DFT results

Q: What does RPBE on rescaled rev-vdW-DF2 geometries give for near-surface diffusion of B deeper into Ni/Si-terminated NiSi(010) (axes b < a < c, 1.7 B atoms/nm², from its most stable site on the surface to that up to 2.15 Å deep) (remark: not checked against measurements)?
A: The zero-point-exclusive overall barrier height is 1.21 eV.

Q: What does ωB97M-V/SMD//B3LYP-D4 give for the third intermediate in the aqueous cleavage of the B-O bond of B(OH)2-OSi(OH)3 (a cluster model of borosilicate glass) by water (6 further explicit waters, in pure water, associative path; at this point: adduct)?
A: The bond order (Wiberg) of the B–O linkage to the departing fragment is 0.47, the charge of the central B in Knizia's intrinsic atomic orbital scheme is 0.90 e and the net atomic charge of the leaving O from IAO population analysis is -0.79 e.

Task: estimate the RPBE//rev-vdW-DF2 result for the reaction Ru(C2H5)Cp(CO)2* + O* → Ru(C2H5)(CO)2* + cyclo[CH(O)CHCHCHCH]* on Ru(10-11) (remark: this method puts whole depositions too far uphill).
Answer: energy of reaction with all species adsorbed separately -0.25 eV

Task: estimate the r2SCAN result for a Cl interstitial defect in hexagonal NbB2 (P6/mmm) (another low site, Cl next to 2 B, 1.11 Å from the nearest ideal B site) (remark: not checked against measurements; the real crystal is probably full of vacancies, unlike this ideal one; the small cell strains the interstitial, raising its energy).
Answer: ZPE-uncorrected site energy measured from the r2SCAN-preferred chlorine site (1-fold coordinated by boron) 0.24 eV